First-principles data

Within HSE06, S on C's site next to Ti on Si's site in 4H-SiC in P63mc (4H polytype, charge 0, spin 1, on the quasi-cubic site of C and the quasi-cubic site of Si, about C3v symmetry, nucleus: Si with 3 C at 1.84 to 1.86 Å and 1 S at 2.16 Å, 3.73 Å from the atom with the most spin, mean of 3 alike) (remark: the isotropic part lacks core polarization) is found to have an isotropic HFCC of ²⁹Si of -23.8 MHz and a ²⁹Si anisotropic HFCC A_aniso (A∥ = A_iso + 2A_aniso) of -1.71 MHz.